Calculated properties

trigonal Sb₂CuTe₄ (P3m1); rev-vdW-DF2; ΔEf: 0.0 eV atom⁻¹
tetragonal MnCo₂InN (P4/mmm), [001] axis strained uniaxially by +0.8%; PBEsol; unit cell dimension a: 3.829 Å; lattice parameter c: 3.830 Å; crystal density: 8.920 g/cc; mean NN distance: 2.073 Å; shortest N–neighbor distance in the first coordination shell: 1.914 Å; maximum distance from N to its first-shell neighbors: 1.915 Å